DFT results

With r2SCAN+rVV10, we obtain for a free-standing (110)-cut membrane of rutile-structured TiO2 (P42/mnm) comprising 6 cationic layers (2×1 cell, bare) (remark: the same calculation in HSE06 missed its lab check; the k-mesh can miss a band edge) an IE from the bulk valence band edge (two-face mean) of 7.46 eV.